Simulation summary

Pca2_1 Hf0.5Zr0.5O2 (100) slab in vacuum (6 cation layers), polar axis: c, ordering: alternate Hf and Zr planes, adsorbate loading per face: 2 NH3 per 26 Å² by r²SCAN+rVV10 (remark: not checked against measurements; the bare film is only metastable) -> ΔE_ads per NH3 vs. the bare slab (exothermic if negative) -1.035 eV
Pca2_1 HfO2 (101) slab in vacuum (8 cation layers), polar axis along c, under +1.5% biaxial strain, 1 OH⁻ adsorbed on the positive surface and 1 H⁺ on the negative surface per 37 Å² cell by one-shot HSE06 on r²SCAN+rVV10 orbitals and geometries (remark: not checked against measurements; the bare film is only metastable) -> total-energy change per pair of compensating surface charges, relative to the bare film, with H2O consumed (negative if favored) -2.736 eV